DFT results

r²SCAN run on SnZn3 (Pmmn) (remark: doubtful: it relaxed to a cell whose proportions differ from the given one's by over 8%) finished: electronic DOS in a window of about ±0.4 eV centered on the Fermi energy = 0.318 states/eV per atom
GGA-PBEsol run on W3TaS8 (Pmm2), neutral sulfur-site vacancy (VS) (site 4 of 4), 24-atom simulation cell, with respect to the elemental phases (remark: doubtful: it includes the strain energy of another functional's geometry) finished: energy of formation = 3.28 eV
GGA-PBE run on ordered Hf0.5Ti0.5O2 (010) (P2_12_12), d_slab = 5.1 Å finished: valence band maximum below the vacuum level = 6.72 eV
PBE+D3(BJ) run on 3R-zinc indium sulfide finished: hole conductivity effective mass (directional harmonic mean) = 0.284 m_e